Crystal & Space group & System & observed & Theory & Remark & Result \\
\hline
orthorhombic MoW$_{4}$Nb$_{3}$ & Cmm2, orthorhombic & biaxial ε$_{∥}$ = -1%, (001) plane & - & PET-OMat-S (machine-learned potential) & - & energy difference ΔE with respect to the unstrained lattice 3.987 meV/atom; direction-averaged in-plane stress σ$_{ip}$ (positive for tension) -3.913 GPa \\
rhombohedral BiLiO$_{3}$ & R-3c, rhombohedral & - & BiLiO3 (Pccn): optical gap 1.7 eV (diffuse reflectance) & DFT-PBEsol & - & calculated E$_{gap}$ 0.63 eV \\
monoclinic Ni$_{3}$CoGeSi$_{3}$ & Pm, monoclinic & - & - & LAK & doubtful: it includes the strain energy of another functional's geometry & formation energy from the elements -0.23 eV atom⁻¹ \\
stannite-type ZnCu$_{2}$GeTe$_{4}$ & - & uniaxial strain ∥ [001]: +3% & - & PET-OMat-S (machine-learned potential) & - & energy difference ΔE with respect to the unstrained lattice 3.074 meV/atom; σ$_{uniaxial}$ (tensile > 0) 1.195 GPa \\